1. Cu2RhSiTe4 [I-42m], (001) surface: r²SCAN (remark: on (001), nearest to Rh) barrier to splitting gaseous H2 in r2SCAN 0.54 eV
2. YCu2ScTeSe3 [P3m1], interstitial H: the study of a defect (r2SCAN, against HSE06's band edges) defect's formation energy in mid-gap, under the growth that favours it 1.01 eV
3. MnFeNi4Rh2 [P4mm]: r²SCAN (remark: the magnetic order is undecided) net magnetic moment 0.92 μB/atom
4. Sr3SnSe2S2 [Cm]: G0W0@r2SCAN (with r2SCAN's spin-orbit coupling added) calculated least direct gap by G0W0 with spin-orbit coupling 1.78 eV, calculated excess of the least direct gap over the band gap by G0W0 with spin-orbit coupling 0.00 eV
5. Pd2TiIn [Fm-3m]: r²SCAN density 9.50 g/cm³, cohesive energy 4.43 eV/atom, states at Fermi level 0.847 per eV per atom
6. NaZrIr5Si2 [P4/mmm]: r²SCAN formation energy -0.59 eV/atom
7. CsTh2I5 [P-1]: r2SCAN+rVV10 share of the equilibrium shape on its main form of face 61 %, elongation of the equilibrium shape 1.18
8. Ca4SiN4 [P-1], V_N^×: r²SCAN change of the net moment by a vacancy 1 μB
9. AgHgVO4 [P21/c]: r²SCAN shear modulus 14 GPa, Young's modulus 40 GPa
10. LaTh3CN3 [Pm-3m]: HSEsol calculated band gap 0.00 eV
11. AgCu3I4 [Pnma]: HSE06+D3 calculated band gap 2.49 eV
12. Zr2GeSiSe2 [Immm], (0 0 1) slab: r²SCAN (remark: on (001), nearest to Se and Zr) barrier to splitting gaseous H2 in r2SCAN 1.81 eV, energy of H2's fragments side by side in r2SCAN 1.53 eV, transition-state energy for splitting H2 in r2SCAN 1.81 eV
13. Bi6TiF22 [P-1]: r²SCAN net magnetic moment 0.00 μB/atom
14. TbLu3Br6 [C2/m]: HSE06 (remark: 4f levels left out) calculated least direct gap 1.47 eV
15. CdZnSeS [I2_12_12_1]: r2SCAN+rVV10 net magnetic moment 0.00 μB/atom
16. In2O(NH)(OH)Cl [P2_1]: HSE06+D3 calculated band gap 2.77 eV
17. Pt4Ge3Te5 [P1], spin-restricted: r2SCAN+rVV10 density 10.49 g/cm³, cohesive energy 4.51 eV/atom, states at Fermi level 0.394 per eV per atom
18. Cu17S8 [P2]: r²SCAN volume 14.4 Å³/atom
19. CaBe4SnO7 [P6_3mc]: r2SCAN+rVV10 formation energy -2.85 eV/atom
20. Li4TeO5 [P-1], (0 1 0) slab: r²SCAN surface energy 0.71 J/m2
21. Na3Cd2SbO6 [C2/m]: r²SCAN voltage for the loosest Na atom 4.07 V, volume that the loosest Na atom takes up 0.2 Å³, binding energy of the loosest Na atom 4.07 eV, change of the cell's net moment with one Na atom removed 1 μB, voltage at which the first Na leaves 4.07 V
22. Mg4Ni3Pt9 [Pm-3m], interstitial C: r²SCAN binding energy of one added C atom 1.29 eV, volume that one added C atom takes up 2.5 Å³, change of the cell's net moment with one C atom added -3.14 μB
23. Zr3TaC4 [C2/m]: r²SCAN bulk modulus 257 GPa
24. SnGe6As [P-3m1]: r2SCAN+rVV10 volume 23.8 Å³/atom